First-principles data

3C-SiC (F-43m), Sc on C's site, charge +1, Sc relaxed off the site, like an interstitial beside a vacancy by r²SCAN + T-matrix (remark: not checked against measurements; the defect's scattering is probably a little low; a charged defect's resonance can depend on the cell's size) => lowest phonon resonance frequency (sharp or broad resonance) in the scattering phase shifts 6.4 THz